Computed values

Task: estimate the r2SCAN result for the (0001) surface plane of trigonal ScHf8Mo4Sn3B20 (P-3m1).
Answer: adsorption energy of OH calculated with the r²SCAN functional -1.16 eV, adsorption energy of H2O calculated with the r²SCAN functional -0.97 eV and r2SCAN adsorption energy difference (OH minus H2O) -0.19 eV

Task: estimate the r2SCAN result for the (0001) surface plane of hexagonal ErNb4Se8 (P6_3/mmc) (slab: large).
Answer: adsorption energy of OH calculated with the r²SCAN functional -2.39 eV

Task: estimate the r2SCAN result for the (130) surface plane of orthorhombic Ti2AsH (Cmcm).
Answer: adsorption energy of OH calculated with the r²SCAN functional -1.85 eV, Ead of Cl using r²SCAN -2.24 eV and r2SCAN adsorption energy of Cl relative to that of OH -0.38 eV